First-principles data

Calculations on a Zn atom (bonded to 4 O; 3.76 Å from the defect) at an O vacancy holding one H (charge +1; as H on metal; the missing O was bonded to 1 Ga and 3 Zn; nearest metals Ga at 1.9 Å, Zn at 2.1 Å, Zn at 2.7 Å, Zn at 3.3 Å and Zn at 3.4 Å) in underdense amorphous InGaZnO$_4$ of density 5.53 g/cm³ with LAK on r2SCAN geometries (remark: such values missed their lab check; a learned potential made the glass; the sign means little, as η is near 1) yield a nuclear quadrupole coupling constant C_Q of ⁶⁷Zn of 26.3 MHz.